First-principles data

According to r2SCAN, neutral yttrium on the tellurium site (Y(Te)) in rhombohedral CaYTeSe (R3m) (28-atom cell) has a mean outward shift of the defect site's first shell of neighbours of 0.000 Å and a largest shift of a host atom of 0.392 Å.
According to r2SCAN, triclinic La2YIn3Se4S2 (P-1) has a volume of 30 Å³/atom.
According to r2SCAN, trigonal MgAuP (P3m1) has a lattice constant a of 4.137 Å and a lattice constant c of 8.150 Å.
At the PBEsol level, a (001) slab of tetragonal IrNi (I4_1/amd) (7.5 Å film) shows a work function of 5.5 eV.
At the r2SCAN level, orthorhombic Sc3Zr (Pmmn) shows an elastic Debye temperature of 343.0 K.
According to r²SCAN+D4, a (100) slab of tetragonal ordered Mg0.5Cd0.5S (P-4m2) (10.2 Å film) has an electron affinity of 3.7 eV.
According to HSE06, a (010) slab of monoclinic Hf2NiGe2 (C2/m) (3.9 Å film) (remark: doubtful: it includes the strain energy of another functional's geometry) has a surface energy of 2.0 J/m2.
At the r2SCAN level, a (11-20) slab of rhombohedral CdGa4Sb4S (R3m) (8.6 Å film) shows a surface energy of 0.5 J/m2.
According to HSE06, the (11-20) surface of PtNiF2 (R-3m) (8.4 Å film) has a net magnetic moment of 0.6 μB/atom.
According to r2SCAN, monoclinic Cs2Pb2IBr5 (Cm) has a mean distance from I to its 2 nearest neighbours of 3.227 Å and a mean distance from Br to its 2 nearest neighbours of 3.058 Å.
At the LDA level, a (001) slab of tetragonal ZrTiSi (I4/mmm) (14.7 Å film) shows a work function of 3.6 eV.
At the PET-MAD-S 1.6 (machine-learned potential) level, orthorhombic Ta4VRe6Si (Amm2) shows a bulk modulus of 213 GPa.
According to HSE12, tetragonal Cs2PtHgBr6 (I4/mmm) has a calculated smallest direct gap of 2.391 eV.
According to rMS-RPBEl, the (110) surface of Y2PdGe (Amm2) (11.5 Å film) has a density of states within about 0.2 eV of the Fermi level of 0.592 states/eV per atom.
According to PBEsol, the (100) surface of K2HOCl (P21/m) (12.1 Å film) has a surface energy of 0.2 J/m2.
According to r2SCAN, a (100) slab of orthorhombic HfSbTe (Immm) (3.8 Å film) has a surface energy of 0.8 J/m2.
At the r²SCAN+D3(BJ) level, tetragonal Ag4Bi3SbO4S4 (I4mm) shows a mean electron effective mass of 0.28 m_e.
At the LDA level, the (11-20) surface of MgVN2 (R-3m) (7.2 Å film) shows a work function of 3.6 eV.
At the PBEsol level, a (110) slab of monoclinic CaMgF4 (C2/c) (9.6 Å film) shows an electron affinity of 1.1 eV.
At the HSE06 level, a neutral lead vacancy (V(Pb)) (site 2 of 2) in orthorhombic Pb3SnTe4 (Cmmm) (32-atom cell) shows a calculated widest gap near the Fermi level of 0.856 eV and a calculated gap between filled and empty levels of 0.000 eV.
According to r²SCAN+D3(BJ), a neutral arsenic vacancy (V(As)) (site 2 of 3) in tetragonal Sr2AgCu3As4 (P-4m2) (30-atom cell) has a density of states within about 0.4 eV of the Fermi level of 0.323 states/eV per atom.
At the SOGGA level, a neutral gold vacancy (V(Au)) in tetragonal Mg2AuIn (P4/mmm) (32-atom cell, from the pure elements) (remark: doubtful: it includes the strain energy of another functional's geometry) shows a formation energy of 1.2 eV.
According to HSE06, the (100) surface of Ru5Ir4 (I4/mmm) (16.1 Å film) (remark: doubtful: it includes the strain energy of another functional's geometry) has a surface energy of 3.4 J/m2.
At the PET-OMat-S (machine-learned potential) level, a (010) slab of monoclinic Sc2Se3 (P2_1/m) (9.5 Å film) shows a surface energy of 0.6 J/m2.